Task: estimate the MACE-MPA-0+D3(BJ) (machine-learned potential) result for monoclinic Sn₂GeN₄ (P2₁/m, no. 11).
Answer: volume per atom 15.3 Å^3/atom

Task: estimate the PBEsol result for monoclinic CsK₃Ag₂Bi₂ (Pm, no. 6).
Answer: volume per atom 36.4 Å^3/atom